First-principles data

Al₃Ni [R3̄m, No. 166] was studied in LAK (remark: doubtful: it includes the strain energy of another functional's geometry), where its energy of formation equals -0.20 eV per atom. In the lab, Al3Ni (ε, Pnma) shows a formation enthalpy of -152 kJ/mol (298 K).